Simulation summary

Formula & Case & Functional & Remark & Result \\
\hline
freestanding ZrO2 membrane with (011) faces and 8 cation layers, derived from the monoclinic P21/c polymorph & 1×2 cell, bare & r2SCAN+rVV10 & not checked against measurements & surface energy (mean of both faces) 1.8 J m⁻²; relative energy ΔE referenced to monoclinic P21/c bulk 533.0 meV per cation; vacuum-level difference ΔE_vac between the two sides (absolute value) 0.00 eV \\
freestanding HfO2 membrane with (001) faces and 6 cation layers, derived from the monoclinic P21/c polymorph & 1×2 cell, bare & one-shot HSE06 on r2SCAN+rVV10 orbitals and geometries & not checked against measurements & surface energy (mean of both faces) 1.5 J m⁻²; relative energy ΔE referenced to monoclinic P21/c bulk 413.3 meV per cation \\
a free-standing (100) film of 6 cation layers cut from monoclinic (P21/c) Hf0.5Zr0.5O2 & Hf and Zr in alternate planes, 2×1 cell, bare & LDA on r2SCAN+rVV10 geometries & not checked against measurements & surface energy (mean of both faces) 1.9 J m⁻²; relative energy ΔE referenced to monoclinic P21/c bulk 547.3 meV per cation; vacuum-level difference ΔE_vac between the two sides (absolute value) 0.00 eV \\